First-principles data

MgZnSe2 in Cm, Cd substituting for Zn (site 1 of 4), 1 in 8
functional: r²SCAN+D3(BJ)
substitution energy: 0.20 eV

Cu₂Ir₃ in R3̄m, (0001) facet, 10.7 Å film
functional: HSE06 hybrid DFT
electron work function: 6.01 eV

Sn3Ge12Si in P3m1, In substituting for Sn (site 2 of 3), 1 in 9
functional: DFT-LDA
calculated highest occupied to lowest unoccupied eigenvalue gap: 0.000 eV

IrSc₆Te₂ in P31m
functional: HSE06 hybrid DFT
DOS near E_F (about ±0.4 eV): 0.738 states/eV per atom